First-principles data

Within DFT (r2SCAN), a Zn atom (bonded to 4 O at 1.93 to 2.17 Å) in low-density non-crystalline InGaZnO₄ (mass density 4.75 g/cm³) (no defects, quench #1) (remark: such values missed their lab check; a learned potential made the glass) is found to have a C_Q(⁶⁷Zn) of 48.1 MHz and a quadrupole asymmetry parameter η of 0.27.